First-principles data

## P3 Sc3 Sr1 in #51
r²SCAN results
volumetric mass density: 3.26 g/cm3
energy relative to competing phases: 70 meV atom⁻¹
atomization energy per atom: 4.83 eV/atom
total DOS at the Fermi energy: 0.52 per eV per atom

## B8 La7 Li3 O24 in #1
r²SCAN results
volumetric mass density: 4.88 g/cm3
energy relative to competing phases: 25 meV atom⁻¹
atomization energy per atom: 6.73 eV/atom

## Br2 Cl1 K1 in #62
r2SCAN+rVV10 results
volumetric mass density: 3.24 g/cm3
energy relative to competing phases: 21 meV atom⁻¹
atomization energy per atom: 2.44 eV/atom

## P1 Pd1 S1 in #60
optB86b-vdW results
volumetric mass density: 5.15 g/cm3
energy relative to competing phases: -58 meV atom⁻¹
measured: density 5.23 g/cm³ (single crystal, from lattice constants, X-ray diffraction)